Calculated properties

Formula & Symmetry & System & Method & Remark & Result \\
\hline
sapphire (Al2O3) & - & C_Al-Zr_Al complex, charge +2, C3 symmetry, local vibrational mode: the highest of 2, 2-fold degenerate & RPBE at r2SCAN's lattice & its lab check passed, but had no case like this & harmonic vibrational wavenumber 1380 1/cm \\
vacuum-separated Hf0.5Zr0.5O2 (011) slab containing 8 cation planes and constructed from the non-centrosymmetric orthorhombic structure (space group Pca2_1) & - & P along c, Hf and Zr ordered on alternate planes, 3 NH substituted for as many O per 37 Å² on each face & HSE06 on r2SCAN+rVV10 geometries & this method missed its lab check; it may have no barrier to the lower form; sensitive to the arrangement of H; only metastable; the k-mesh can miss a band edge & bulk-referenced ionization potential of the positively polarized surface 5.59 eV; ionisation energy I from bulk Ev at the surface with negative bound charge 6.42 eV \\
amorphous TiO2 with 4.1 OH/nm² & - & reaction C2H5O* → C2H4 + O* + H* at a full inhibitor layer of ethanol (bound by EtOH + OH* → C2H5O* + H2O; 4.1 per nm²), surface cell area 1.46 nm² & HSE06-D3(BJ)//r2SCAN+rVV10 & r2SCAN+rVV10 missed its lab check on layers' densities and losses; one patch of a glass that a learned potential made & barrier height 1.60 eV; reaction energy to the adsorbed products 0.33 eV; reaction energy ΔE, products fully separated 0.86 eV; desorption energy E_des of the gas-phase product 0.53 eV \\
an O vacancy with added 2 F near the interface of amorphous Al2O3 on bixbyite In2O3(001) & - & 4.7 Å into the bixbyite In2O3 from interface 1 & HISS & one site in one model; shallow levels aren't counted & charge state q of lowest formation energy for EF from VBM to CBM of bixbyite In2O3 0.00 e \\
low-density amorphous SiO2 network & - & reaction Si-O + HF → Si-F + H-O of one molecule with one Si-O bond, breaking one 1.62 Å bond, chosen for its low saddle-point energy, between an attacked Si with 4 O ligands and a leaving O linking 2 Si at an angle of 129° & PBE0-D3(BJ) on r2SCAN+rVV10 geometries & the glass is a bond-switching model; the attacked bond doesn't fully break & calculated supercell bandgap at the Γ point in the transition state 8.24 eV; calculated supercell band gap at Γ in the product state 8.04 eV \\
cubic GaN & F-43m, #216 & four-layer hexagonal inclusion on (111), for the pair of interfaces, repeat distance 49 Å & HSE06 on r2SCAN geometries & not checked against measurements & calculated reference band gap, defect-free bulk 3.017 eV \\
amorphous indium gallium zinc oxide (In:Ga:Zn = 1:2:1 in atomic ratio) with interstitial chlorine & - & site-averaged, Fermi level at the conduction band minimum (n-type limit), ½Cl2 reference & DFT-r2SCAN & a learned potential made the glass; not checked against measurements & formation energy in charge state -1 -1.02 eV \\
gas-phase dissociative electron attachment e⁻ + Ta(NtBu)Br3 → TaBr3 + NtBu⁻ & - & - & B2GP-PLYP-D3(BJ)//ωB97X-D3(BJ) & not checked against measurements; a ground state's spin is unsure & thermochemical threshold at 0 K 6.60 eV \\
Si(100)-(2×1):H with one H on each dimer atom & - & etch step (*Si)2(*SiH)SiH + HF(g) → (*Si)(*SiH)SiHF + *SiH (HF breaking the Si-Si back bond), 1.18 nm² supercell & transition-state theory on ωB97M-V//r2SCAN+rVV10 with a CCSD(T) cluster correction & r2SCAN+rVV10 missed its lab check on barriers & log10 of the rate per vacant site in s⁻¹ for barrier crossing from the gas phase, 1 Torr and 25 °C -25.8; log10 of the rate per vacant site in s⁻¹ for barrier crossing from the gas phase, 1 Torr and 250 °C -13.3; log10 of the rate per vacant site in s⁻¹ for barrier crossing from the gas phase, 1 Torr and 600 °C -6.5; lg(k/s⁻¹) at 25 °C, reactant already adsorbed -19.2 \\
gaseous WO2H2 & - & name: dihydridodioxotungsten & binary-encounter-Bethe (BEB) theory on Hartree-Fock orbitals with an ωB97M-V threshold & not checked against measurements; Hartree-Fock's electronic state may differ from DFT's & electron-impact ionisation rate coefficient for Maxwellian electrons at kT = 2 eV 5.8e-17 m³/s; electron-impact ionisation rate coefficient for Maxwellian electrons at kT = 3 eV 7.1e-16 m³/s; electron-impact ionisation rate coefficient for Maxwellian electrons at kT = 5 eV 6.4e-15 m³/s; electron-impact ionisation rate coefficient for Maxwellian electrons at kT = 10 eV 4.1e-14 m³/s \\
the W-terminated WC-type WC(0001) / fcc Cu(111) junction & - & listed from the bottom up, matched at 3:4 surface cells, strained by up to 0.1%, each crystal's close-packed rows turned from the last one's by 30° & PBEsol + SOC + Landauer transport & the same calculation in r2SCAN missed its lab check on sharp joins of pure metals; an idealized interface & areal resistance 12.8 fΩ m²; average electron backscattering probability at the interface for incidence from the lower WC 71.3 %; mean electron reflection probability for incidence from the upper Cu 94.2 %; specific Landauer conductance (per unit area) 0.06442 ×10¹⁵ S/m² \\
transition state of the gas-phase reaction Hf(CH3)2Cp2 + SiH(NH2)3 → HfH(CH3)Cp2 + Si(CH3)(NH2)3 & - & singlet path; second reactant: a molecular model of a hydride on nitride; surface modeled: silicon nitride & ωB97X-D3(BJ) & - & d(Si–C) of the forming bond 1.95 Å; Si–C Mayer bond order (forming bond) 0.96 \\